Simulation summary

We ran DFT (r2SCAN) on gadolinium–titanium co-doped tetragonal Hf0.5Zr0.5O2 (P42/nmc), on 12.5% and 6.25% of cation sites respectively, with 3.12% of O sites vacant as compensation (0 GPa, Hf13Zr13Gd4Ti2O62 quasirandom supercell, single configuration) (remark: not checked against measurements; the tetragonal cell is distorted, and is tetragonal only on average) and found that its shortest lattice parameter of the pseudocubic cell is 5.118 angstrom, its b_pc (a_pc ≤ b_pc ≤ c_pc) is 5.137 angstrom and its longest pseudocubic lattice constant is 5.218 angstrom.
When antipolar orthorhombic (Pbca) HfO2 doped with 12.5 cat.% Y, charge-compensated by oxygen vacancies on 3.12% of the O sites (0 GPa, Hf28Y4O62 quasirandom supercell, single configuration) is calculated with r2SCAN+rVV10, the shortest lattice parameter of the pseudocubic cell is 5.041 angstrom, the b_pc (a_pc ≤ b_pc ≤ c_pc) is 5.109 angstrom and the longest pseudocubic lattice constant is 5.242 angstrom.
When centrosymmetric orthorhombic (Pbcn) HfO2 with In dopants on 6.25% and Nb dopants on 6.25% of the metal sites (0 GPa, Hf28In2Nb2O64 quasirandom supercell, single configuration) is calculated with r2SCAN+rVV10 (remark: not checked against measurements), the shortest lattice parameter of the pseudocubic cell is 4.894 angstrom, the b_pc (a_pc ≤ b_pc ≤ c_pc) is 5.200 angstrom and the longest pseudocubic lattice constant is 5.720 angstrom.
When monoclinic ZrO2, space group P21/c, with Sc on 3.12% and Nb on 3.12% of cation sites (0 GPa, Zr30ScNbO64 quasirandom supercell, single configuration) is calculated with DFT-LDA (remark: not checked against measurements), the shortest lattice parameter of the pseudocubic cell is 5.077 angstrom, the b_pc (a_pc ≤ b_pc ≤ c_pc) is 5.173 angstrom and the longest pseudocubic lattice constant is 5.234 angstrom.
When antipolar orthorhombic (Pbca) Hf0.5Zr0.5O2 doped with 18.8 cat.% Dy, charge-compensated by oxygen vacancies on 4.69% of the O sites (0 GPa, Hf13Zr13Dy6O61 quasirandom supercell, single configuration) is calculated with DFT (PBEsol) (remark: not checked against measurements; the antipolar phase is strongly distorted; a more distorted form of the stress-free antipolar phase is lower), the shortest lattice parameter of the pseudocubic cell is 5.094 angstrom, the b_pc (a_pc ≤ b_pc ≤ c_pc) is 5.140 angstrom and the longest pseudocubic lattice constant is 5.216 angstrom.
We ran DFT-LDA on Pca2₁ ZrO2 with 6.25% Al on cation sites, compensated by vacancies on 1.56% of O sites (epitaxially strained to the (001) plane of the polar phase at +1% biaxial strain, in its own lowest-energy orientation, single Zr30Al2O63 SQS) (remark: not checked against measurements) and found that its shortest lattice parameter of the pseudocubic cell is 4.970 angstrom, its b_pc (a_pc ≤ b_pc ≤ c_pc) is 5.050 angstrom and its longest pseudocubic lattice constant is 5.242 angstrom.
When the tetragonal (P42/nmc) phase of HfO2 doped with Ca on 3.12% of cation sites, with 1.56% of the O sites vacant for charge compensation (epitaxially strained to the (001) plane of the polar phase at -1% biaxial strain, in its own lowest-energy orientation, single Hf31CaO63 SQS) is calculated with DFT-LDA (remark: not checked against measurements), the shortest lattice parameter of the pseudocubic cell is 4.931 angstrom, the b_pc (a_pc ≤ b_pc ≤ c_pc) is 5.030 angstrom and the longest pseudocubic lattice constant is 5.133 angstrom.
When non-polar orthorhombic (Pbcn) HfO2 with La on 3.12% of the cation sites and Ta on 3.12% of the cation sites (stress-free, one quasi-random Hf30LaTaO64 cell) is calculated with DFT (r2SCAN) (remark: not checked against measurements), the shortest lattice parameter of the pseudocubic cell is 4.925 angstrom, the b_pc (a_pc ≤ b_pc ≤ c_pc) is 5.234 angstrom and the longest pseudocubic lattice constant is 5.747 angstrom.
We ran DFT-LDA on tetragonal (P42/nmc) HfO2 with Sc on 3.12% of the cation sites and Ta on 3.12% of the cation sites (stress-free, one quasi-random Hf30ScTaO64 cell) (remark: not checked against measurements) and found that its shortest lattice parameter of the pseudocubic cell is 4.999 angstrom, its b_pc (a_pc ≤ b_pc ≤ c_pc) is 5.001 angstrom and its longest pseudocubic lattice constant is 5.101 angstrom.
When the tetragonal (P42/nmc) phase of Hf0.5Zr0.5O2 doped with Pb on 9.38% of cation sites, with 4.69% of the O sites vacant for charge compensation (0 GPa, Zr15Hf14Pb3O61 quasirandom supercell, single configuration) is calculated with r2SCAN+rVV10 (remark: not checked against measurements; the tetragonal cell is distorted, and is tetragonal only on average), the shortest lattice parameter of the pseudocubic cell is 5.104 angstrom, the b_pc (a_pc ≤ b_pc ≤ c_pc) is 5.145 angstrom and the longest pseudocubic lattice constant is 5.206 angstrom.
We ran r2SCAN+rVV10 on the tetragonal (P42/nmc) phase of Hf0.75Zr0.25O2 doped with La on 6.25% of cation sites, with 1.56% of the O sites vacant for charge compensation (0 GPa, Hf23Zr7La2O63 quasirandom supercell, single configuration) (remark: not checked against measurements; the tetragonal cell is distorted, and is tetragonal only on average; the atoms moved further after the cell was relaxed, which leaves some stress) and found that its shortest lattice parameter of the pseudocubic cell is 5.110 angstrom, its b_pc (a_pc ≤ b_pc ≤ c_pc) is 5.119 angstrom and its longest pseudocubic lattice constant is 5.175 angstrom.
When tetragonal Hf0.5Zr0.5O2:Ge (P42/nmc, Ge at 9.38% of cations) (0 GPa, Zr15Hf14Ge3O64 quasirandom supercell, single configuration) is calculated with DFT (r2SCAN) (remark: not checked against measurements), the shortest lattice parameter of the pseudocubic cell is 5.057 angstrom, the b_pc (a_pc ≤ b_pc ≤ c_pc) is 5.057 angstrom and the longest pseudocubic lattice constant is 5.247 angstrom.
We ran r2SCAN+rVV10 on nonpolar orthorhombic Pbcn Hf0.5Zr0.5O2 co-doped with 3.12% Gd on the cation sublattice and 1.56% F on the anion sublattice (0 GPa, Zr16Hf15GdO63F quasirandom supercell, single configuration) (remark: not checked against measurements) and found that its shortest lattice parameter of the pseudocubic cell is 4.985 angstrom, its b_pc (a_pc ≤ b_pc ≤ c_pc) is 5.203 angstrom and its longest pseudocubic lattice constant is 5.664 angstrom.
We ran DFT (r2SCAN) on P42/nmc Hf0.25Zr0.75O2 containing 3.12% uncompensated V_O per O site (0 GPa, Zr24Hf8O62 quasirandom supercell, single configuration) (remark: not checked against measurements) and found that its shortest lattice parameter of the pseudocubic cell is 5.079 angstrom, its b_pc (a_pc ≤ b_pc ≤ c_pc) is 5.079 angstrom and its longest pseudocubic lattice constant is 5.209 angstrom.
When P21/c ZrO2 with 3.12% of the cations replaced by Zn, charge-balanced by O vacancies at 1.56% site concentration (epitaxially strained to the (001) plane of the polar phase at 0% biaxial strain, in its own lowest-energy orientation, single Zr31ZnO63 SQS) is calculated with DFT (r2SCAN) (remark: not checked against measurements), the shortest lattice parameter of the pseudocubic cell is 5.070 angstrom, the b_pc (a_pc ≤ b_pc ≤ c_pc) is 5.280 angstrom and the longest pseudocubic lattice constant is 5.311 angstrom.
We ran DFT-LDA on the P21/c monoclinic phase of ZrO2 with Ce dopants occupying 12.5% of cation sites (epitaxially strained to the (001) plane of the polar phase at -2% biaxial strain, in its own lowest-energy orientation, single Zr28Ce4O64 SQS) (remark: not checked against measurements; the monoclinic phase is strongly distorted) and found that its shortest lattice parameter of the pseudocubic cell is 4.967 angstrom, its b_pc (a_pc ≤ b_pc ≤ c_pc) is 5.138 angstrom and its longest pseudocubic lattice constant is 5.391 angstrom.